Computed values

| Compound | Case | Theory | Remark | Em (adjacent Ti atom into the vacancy) [eV] |
|---|---|---|---|---|
| a vacancy of Ti in amorphous Ti35Al15N50 | mean over sites | RPBE on r2SCAN geometries | not checked against measurements; a learned potential made the glass; sites were chosen for an easy hop of the host's atom | 0.57 |
| Ti-site vacancy in a-Ti₄₇N₃₃O₂₀ | unweighted average over sites | RPBE on r2SCAN geometries | not checked against measurements; a learned potential made the glass; sites were chosen for an easy hop of the host's atom | 0.95 |